1. Ru3NbO8 [C2/m]: revTPSS (remark: doubtful: it includes the strain energy of another functional's geometry) E_form -1.31 eV/atom
2. Rh2Mg3 [P-3m1]: optPBE-vdW (remark: doubtful: it includes the strain energy of another functional's geometry) E_form -0.34 eV/atom
3. ZrHfSiO6 [I4mm]: r2SCAN E_form -2.95 eV/atom
4. Au2Ni7 [P-31m]: PBEsol E_form 0.13 eV/atom
5. Hf4C2AsSe [P-6m2]: PET-MAD-S 1.6 (machine-learned potential) E_form -1.26 eV/atom
6. Ni3IrCa2P4 [P-4m2]: PET-OMat-S (machine-learned potential) E_form -0.81 eV/atom
7. CeSeF [P63/mmc]: PBEsol E_form -2.75 eV/atom
8. Co4AsP3Te4 [Cm]: r2SCAN E_form -0.25 eV/atom
9. C4H6O [C2/c]: vdW-DF-cx (remark: doubtful: it includes the strain energy of another functional's geometry) E_form -0.13 eV/atom
10. InB3P3As [Cm]: r2SCAN E_form 0.05 eV/atom
11. InLa6Se8 [Fm-3m]: r2SCAN E_form -2.04 eV/atom
12. YCo2Sb2 [I4/mmm]: PBEsol E_form -0.43 eV/atom
13. GaNiPdPt [Pmmm]: LDA E_form -0.43 eV/atom
14. PtPdMgGe2 [I-4m2]: MACE-MPA-0 (machine-learned potential) E_form -0.40 eV/atom
15. GePb2 [P-3m1]: PBEsol E_form 0.18 eV/atom
16. NbSn3SSe7 [P3m1]: r²SCAN+D3(BJ)-ATM E_form -0.55 eV/atom